{"compound": "NaYIn₂Cl₆", "space_group": "R3", "method": "DD-PBE0", "calculated band gap [eV]": 5.65}